{"formula": "Ba2ZnGe2OS6", "sg": "P-421m", "case": "at 300 K", "xc": "r²SCAN", "median phonon mean free path for heat conduction [nm]": 62, "median group velocity of heat-carrying phonons [km s⁻¹]": 2.1, "median τph (heat carriers) [ps]": 26}
{"formula": "Ba7Br2Cl12", "sg": "P-6, #174", "case": "temp. 300 K", "xc": "r²SCAN+rVV10", "median phonon mean free path for heat conduction [nm]": 5.4, "median group velocity of heat-carrying phonons [km s⁻¹]": 1.6, "median τph (heat carriers) [ps]": 3.4}
{"formula": "Bi3LaS6", "sg": "P21/m, #11", "case": "temp. 300 K", "xc": "r²SCAN+rVV10", "median phonon mean free path for heat conduction [nm]": 16, "median group velocity of heat-carrying phonons [km s⁻¹]": 1.5, "median τph (heat carriers) [ps]": 11}
{"formula": "BaZn2O3", "sg": "Immm", "case": "at 300 K", "xc": "r²SCAN", "median phonon mean free path for heat conduction [nm]": 19, "median group velocity of heat-carrying phonons [km s⁻¹]": 2.8, "median τph (heat carriers) [ps]": 6.3}
{"formula": "NiSr2SbO6", "sg": "I4/m, #87", "case": "temp. 300 K", "xc": "r²SCAN+U", "median phonon mean free path for heat conduction [nm]": 13, "median group velocity of heat-carrying phonons [km s⁻¹]": 2.8, "median τph (heat carriers) [ps]": 4.3}
{"formula": "NbCa3N3", "sg": "Cmcm, #63", "case": "temp. 300 K", "xc": "r²SCAN", "median phonon mean free path for heat conduction [nm]": 30, "median group velocity of heat-carrying phonons [km s⁻¹]": 3.6, "median τph (heat carriers) [ps]": 7.3}
{"formula": "GaAgSiSe4", "sg": "I-4, #82", "case": "temp. 600 K", "xc": "r²SCAN+rVV10", "median phonon mean free path for heat conduction [nm]": 28, "median group velocity of heat-carrying phonons [km s⁻¹]": 1.8, "median τph (heat carriers) [ps]": 13}
{"formula": "Dy2CuS2O14Te2", "sg": "P-1, #2", "case": "temp. 300 K", "xc": "r²SCAN", "median phonon mean free path for heat conduction [nm]": 21, "median group velocity of heat-carrying phonons [km s⁻¹]": 2.4, "median τph (heat carriers) [ps]": 8.2}
{"formula": "AlAuAg2F6", "sg": "C2/m, #12", "case": "temp. 300 K", "xc": "r²SCAN", "median phonon mean free path for heat conduction [nm]": 7.1, "median group velocity of heat-carrying phonons [km s⁻¹]": 1.7, "median τph (heat carriers) [ps]": 3.6}
{"formula": "ordered SnSe0.5S0.5", "sg": "Pmn21, #31", "case": "temp. 300 K", "xc": "r²SCAN+rVV10", "median phonon mean free path for heat conduction [nm]": 14, "median group velocity of heat-carrying phonons [km s⁻¹]": 1.5, "median τph (heat carriers) [ps]": 8.6}
{"formula": "Ga2S3 (digallium trisulfide)", "sg": "I41md, #109", "case": "temp. 300 K", "xc": "r²SCAN+rVV10", "median phonon mean free path for heat conduction [nm]": 85, "median group velocity of heat-carrying phonons [km s⁻¹]": 2.4, "median τph (heat carriers) [ps]": 35}
{"formula": "DyTlSe2", "sg": "R-3m, #166", "case": "temp. 300 K", "xc": "r²SCAN+rVV10", "median phonon mean free path for heat conduction [nm]": 9.6, "median group velocity of heat-carrying phonons [km s⁻¹]": 1.6, "median τph (heat carriers) [ps]": 7.1}
{"formula": "V3Mn2O8", "sg": "C2/m, #12", "case": "temp. 600 K", "xc": "r²SCAN+U", "median phonon mean free path for heat conduction [nm]": 12, "median group velocity of heat-carrying phonons [km s⁻¹]": 3.9, "median τph (heat carriers) [ps]": 2.7}
{"formula": "CaAsP2", "sg": "P-1, #2", "case": "temp. 300 K", "xc": "r²SCAN", "median phonon mean free path for heat conduction [nm]": 29, "median group velocity of heat-carrying phonons [km s⁻¹]": 3.0, "median τph (heat carriers) [ps]": 9.2}
{"formula": "Pr4O4Se3", "sg": "Amm2, #38", "case": "temp. 600 K", "xc": "r²SCAN", "median phonon mean free path for heat conduction [nm]": 9.6, "median group velocity of heat-carrying phonons [km s⁻¹]": 2.2, "median τph (heat carriers) [ps]": 4.7}
{"formula": "Tb2O2S (terbium oxysulfide)", "sg": "P-3m1, #164", "case": "temp. 300 K", "xc": "r²SCAN", "median phonon mean free path for heat conduction [nm]": 62, "median group velocity of heat-carrying phonons [km s⁻¹]": 2.6, "median τph (heat carriers) [ps]": 23}
{"formula": "VZn2N3", "sg": "Cmc21, #36", "case": "temp. 600 K", "xc": "r²SCAN", "median phonon mean free path for heat conduction [nm]": 120, "median group velocity of heat-carrying phonons [km s⁻¹]": 3.3, "median τph (heat carriers) [ps]": 26}
{"formula": "Sr6Se5S", "sg": "C2/m, #12", "case": "temp. 600 K", "xc": "r²SCAN+rVV10", "median phonon mean free path for heat conduction [nm]": 20, "median group velocity of heat-carrying phonons [km s⁻¹]": 2.2, "median τph (heat carriers) [ps]": 8.6}
{"formula": "ordered Mg0.75Cd0.25Te", "sg": "P-4m2, #115", "case": "temp. 300 K", "xc": "r²SCAN+rVV10", "median phonon mean free path for heat conduction [nm]": 120, "median group velocity of heat-carrying phonons [km s⁻¹]": 1.8, "median τph (heat carriers) [ps]": 72}
{"formula": "CoK2S2", "sg": "Ibam, #72", "case": "temp. 300 K", "xc": "r²SCAN+rVV10", "median phonon mean free path for heat conduction [nm]": 15, "median group velocity of heat-carrying phonons [km s⁻¹]": 2.1, "median τph (heat carriers) [ps]": 5.4}
{"formula": "ErSeO3Cl", "sg": "Pnma, #62", "case": "temp. 300 K", "xc": "r²SCAN", "median phonon mean free path for heat conduction [nm]": 22, "median group velocity of heat-carrying phonons [km s⁻¹]": 2.2, "median τph (heat carriers) [ps]": 6.9}
{"formula": "ZnCdMg30O32", "sg": "P4/mmm, #123", "case": "temp. 600 K", "xc": "r²SCAN", "median phonon mean free path for heat conduction [nm]": 120, "median group velocity of heat-carrying phonons [km s⁻¹]": 5.9, "median τph (heat carriers) [ps]": 21}
{"formula": "scheelite-type BiLiF4", "case": "temp. 300 K", "xc": "r²SCAN", "median phonon mean free path for heat conduction [nm]": 22, "median group velocity of heat-carrying phonons [km s⁻¹]": 2.0, "median τph (heat carriers) [ps]": 8.9}
{"formula": "OsLa2LiO6", "sg": "P21/c, #14", "case": "temp. 300 K", "xc": "r²SCAN", "median phonon mean free path for heat conduction [nm]": 38, "median group velocity of heat-carrying phonons [km s⁻¹]": 2.6, "median τph (heat carriers) [ps]": 11}